Simulation summary

## Mo4Se5Te3 (Pm), -0.5% biaxial strain in the (001) plane
PBE+D3(BJ) results
elastic strain energy: 0.640 meV/atom
half-trace of the in-plane stress tensor (compression negative): -0.963 GPa

## Al4PSb3 (Pmm2), +2% biaxial strain in the (001) plane
GGA-PBE results
elastic strain energy: 5.954 meV/atom
half-trace of the in-plane stress tensor (compression negative): 1.683 GPa